DFT results

compound & case & method & remark & infrared intensity (per cell, field normal to the surface) [km/mol] \\
\hline
Si(100)-(2×1):H with one H bonded to each Si of every dimer & band of the bend of SiH bonded to three Si (8 modes per cell) at the reacting site before the step Si-H* + Mo(NtBu)2(NMe2)2 → Si-Mo(NtBu)2(NMe2)* + HNMe2, 1.2 nm² cell & rev-vdW-DF2 & not checked against measurements & 0.8 \\
α-cristobalite SiO$_{2}$(101) with a single-silanol density of 4.9 nm⁻² & band of the symmetric Si-C stretch of CH3 bonded to Si (mixed with the symmetric Si-O stretch of O bonded to two Si; one mode per cell) at the reacting site before the step O-SiMe3* + InMe3 → O-InMe2* + SiMe4 (earlier: SiMe3(NMe2) binds at O-H and loses NMe2 as HNMe2), 1.6 nm² cell & rev-vdW-DF2 & not checked against measurements; less sure, as it couples to atoms that were held & 4.5 \\
β-Si$_{3}$N$_{4}$(10$\bar{1}$0) with surface densities of 4.5 nm⁻² for NH$_{2}$ and 4.5 nm⁻² for NH & band of the scissor of NH2 bonded to Si (6 modes per cell) at the reacting site before the step N-H* + HfCl4 → N-HfCl3* + HCl, 1.3 nm² cell & r²SCAN+rVV10 & not checked against measurements & 130 \\